Calculated properties

Crystal  Symmetry  System  Method  Remark  Result
ordered In$_2$Te$_{0.5}$S$_{0.5}$  C2/m, no. 12  (2,2) superlattice  r2SCAN meta-GGA  -  DOS within ~0.4 eV of E$_F$ 0.285 states/eV per atom
Cu$_2$Al  Pnma, no. 62  -  MS-B86bl  -  DOS within ~0.4 eV of E$_F$ 0.241 states/eV per atom
Ti$_2$Cu$_5$Ni$_5$  Pmma, no. 51  (2,2) superlattice  HSE06 hybrid DFT  -  DOS within ~0.4 eV of E$_F$ 0.338 states/eV per atom
TiNiPt$_2$AlGa  Pmm2, no. 25  (1,1) superlattice  DFT (PBEsol)  -  DOS within ~0.4 eV of E$_F$ 0.669 states/eV per atom
Ti2GaC MAX phase  P63/mmc  -  HSE06 hybrid DFT  -  DOS within ~0.4 eV of E$_F$ 0.268 states/eV per atom
WIrCo2  Amm2  -  TASK  -  DOS within ~0.4 eV of E$_F$ 0.635 states/eV per atom; spin polarization near the Fermi level -22.07 %; highest spin magnetic moment among all atomic sites 1.357 μ_B
SnTe  P6$_3$/mmc, no. 194  -  DFT (PBEsol)  -  DOS within ~0.4 eV of E$_F$ 0.237 states/eV per atom
MgCo2In  P4/mmm  -  TM  -  DOS within ~0.4 eV of E$_F$ 1.008 states/eV per atom
Y$_2$PdPb  P2$_1$/m, no. 11  -  AM05  -  DOS within ~0.4 eV of E$_F$ 0.563 states/eV per atom
NbSeS  R3m, no. 160  (4,4) superlattice  r²SCAN+rVV10  -  DOS within ~0.4 eV of E$_F$ 0.703 states/eV per atom
ordered Hf$_{0.5}$Zr$_{0.5}$I$_2$Cl  C2, no. 5  (1,1) superlattice  vdW-DF  doubtful  DOS within ~0.4 eV of E$_F$ 0.531 states/eV per atom
GeSnC  I41md  -  HSE06 hybrid DFT  doubtful: it relaxed to a cell whose proportions differ from the given one's by over 8%  DOS within ~0.4 eV of E$_F$ 0.254 states/eV per atom
ordered TiI2.5Br0.5  Amm2, no. 38  -  rev-vdW-DF2+SOC  -  DOS within ~0.4 eV of E$_F$ 0.907 states/eV per atom
V2CoNiSi2  P-3m1  2 + 2 superlattice  HSE06 hybrid DFT  -  DOS within ~0.4 eV of E$_F$ 0.496 states/eV per atom
Ni$_2$CuAuSn$_8$  P4/mmm, no. 123  (2,2) superlattice  r2SCAN meta-GGA  doubtful: the k-mesh, or the interpolation on it, may be too coarse  DOS within ~0.4 eV of E$_F$ 0.424 states/eV per atom
TiSe  P$\bar{6}$m2, no. 187  -  MS2  -  DOS within ~0.4 eV of E$_F$ 0.304 states/eV per atom
ordered In$_{0.25}$Ga$_{0.25}$Al$_{0.5}$Sb  P222, no. 16  -  r2SCAN meta-GGA  -  DOS within ~0.4 eV of E$_F$ 0.352 states/eV per atom
Zr$_2$Ti$_2$Ag  Cmme, no. 67  (2,2) superlattice  r2SCAN meta-GGA  doubtful: the cells may differ in a second way, such as a distortion that only some of them made, so their differences needn't come from the stated change  DOS within ~0.4 eV of E$_F$ 1.004 states/eV per atom
ordered Zr$_{0.5}$Ti$_{0.5}$TaCo  Cmme, no. 67  (2,2) superlattice  DFT (PBEsol)  -  DOS within ~0.4 eV of E$_F$ 1.109 states/eV per atom
Fe$_2$RuRhPt$_2$  P4mm, no. 99  (2,2) superlattice  DFT (PBEsol)  -  DOS within ~0.4 eV of E$_F$ 1.185 states/eV per atom; spin polarization near the Fermi level 8.29 %; highest spin magnetic moment among all atomic sites 2.642 μ_B; magnetocrystalline anisotropy energy (positive for an easy axis) 0.193 meV atom⁻¹; MAE per unit volume (positive for easy-axis anisotropy) 2.341 MJ/m³; orbital magnetic moment μ$_L$ of the most magnetic species 0.053 μ_B
Zr$_2$PdAuGa$_2$  P$\bar{3}$m1, no. 164  (2,2) superlattice  DFT (PBEsol)  -  DOS within ~0.4 eV of E$_F$ 0.553 states/eV per atom; G$_{Hill}$ 61.54 GPa; modulus of elasticity (Hill average) 161.1 GPa; Voigt-Reuss-Hill Poisson ratio ν$_{VRH}$ 0.309; longitudinal sound speed in the polycrystalline material 4.701 km s⁻¹; transverse acoustic velocity v$_T$ in polycrystalline form 2.474 km s⁻¹
ScCuSi  P6$_3$/mmc, no. 194  -  r2SCAN meta-GGA  -  DOS within ~0.4 eV of E$_F$ 0.420 states/eV per atom
BaSrCoGe  Pm, no. 6  (1,1) superlattice  vdW-DF2  -  DOS within ~0.4 eV of E$_F$ 1.105 states/eV per atom
BaPbTi2S6  P4/mmm  2 + 2 superlattice  DFT (PBEsol)  -  DOS within ~0.4 eV of E$_F$ 0.275 states/eV per atom
BaEuCu$_2$Se$_2$F$_2$  P4mm, no. 99  (1,1) superlattice  DFT (PBEsol)  -  DOS within ~0.4 eV of E$_F$ 0.970 states/eV per atom; spin polarization near the Fermi level 98.13 %; highest spin magnetic moment among all atomic sites 6.624 μ_B
Cu$_2$SnBi  P$\bar{6}$m2, no. 187  -  r2SCAN meta-GGA  -  DOS within ~0.4 eV of E$_F$ 0.366 states/eV per atom
ordered Ni$_2$Ge$_{0.5}$Si$_{0.5}$  P4/mmm, no. 123  -  MS2  -  DOS within ~0.4 eV of E$_F$ 0.423 states/eV per atom
Pd3Pb  Pm-3m  -  DFT (PBEsol)  -  DOS within ~0.4 eV of E$_F$ 0.459 states/eV per atom
TaCo$_2$  Fd$\bar{3}$m, no. 227  -  r2SCAN meta-GGA  -  DOS within ~0.4 eV of E$_F$ 1.008 states/eV per atom; spin polarization near the Fermi level 4.51 %; highest spin magnetic moment among all atomic sites 1.460 μ_B
LaZrP2  R-3m  -  SG4  -  DOS within ~0.4 eV of E$_F$ 0.373 states/eV per atom
CrB-type YGe  -  -  DFT (PBEsol)  -  DOS within ~0.4 eV of E$_F$ 0.516 states/eV per atom
Mo$_6$AlPt  P$\bar{4}$m2, no. 115  (2,2) superlattice  LAK  -  DOS within ~0.4 eV of E$_F$ 0.739 states/eV per atom